(11$\bar{2}$0) Zr$_{4}$C$_{2}$SbS surface (space group P$\bar{6}$m2), t$_{film}$ = 6.8 Å / HSE06 / theoretical E$_{gap}$: 0.00 eV
(101) Hf$_{2}$Co$_{2}$Au surface (space group P4/mbm), t$_{film}$ = 10.2 Å / r2SCAN / theoretical E$_{gap}$: 0.00 eV
HfSn$_{2}$S$_{4}$Se$_{2}$ (space group C2/m) / HSE06+D3(BJ) / theoretical E$_{gap}$: 1.24 eV
Cd2ZnSeTe2 (space group Cmc21), (100) surface, 6.6 Å film / sX-LDA / theoretical E$_{gap}$: 2.20 eV
Na$_{3}$AgAl$_{2}$B$_{2}$S$_{8}$ (space group C2) / r2SCAN / theoretical E$_{gap}$: 3.14 eV
HfNiP (space group P6$_{3}$/mmc) / HSEsol / theoretical E$_{gap}$: 0.00 eV
(010) Sc$_{7}$Rh$_{2}$Se$_{2}$ surface (space group Imm2), t$_{film}$ = 21.0 Å / HISS / theoretical E$_{gap}$: 0.00 eV
Ni4AgAl5 (space group P4/mmm), (110) surface, 8.1 Å film / HSE06 / theoretical E$_{gap}$: 0.00 eV
V$_{3}$Ga$_{2}$ (space group P4/mbm) / r2SCAN / theoretical E$_{gap}$: 0.00 eV
Pd$_{5}$Sn$_{2}$ (space group Ibam) / HSE06 / theoretical E$_{gap}$: 0.00 eV
(101) Hf$_{5}$Fe$_{4}$Al surface (space group P4/mmm), t$_{film}$ = 12.2 Å / HSE06 / theoretical E$_{gap}$: 0.00 eV
MnFe2Ni3 (space group P4/mmm), (101) surface, 4.8 Å film / r2SCAN / theoretical E$_{gap}$: 0.00 eV
La3Pd (space group Pnma), (100) surface, 3.6 Å film / r2SCAN+SOC / theoretical E$_{gap}$: 0.00 eV
(110) Zn$_{3}$Al surface (space group P4/mmm), t$_{film}$ = 9.8 Å / HSE06 / theoretical E$_{gap}$: 0.00 eV
Ta4SnC2P (space group P-6m2), (11-20) surface, 8.1 Å film / HSE06 / theoretical E$_{gap}$: 0.00 eV
YRhZn, (10-10) film, about 12 Å thick (on the ordered crystal's own axes), with Ir for the outermost Rh / BEEF-vdW / theoretical E$_{gap}$: 0.00 eV